{"compound": "EuHg3", "system": "(0001)-oriented film, ~8 Å thick, outermost Eu replaced by Y", "method": "HSE06 hybrid DFT", "total magnetic moment per atom [μB/atom]": 0.77}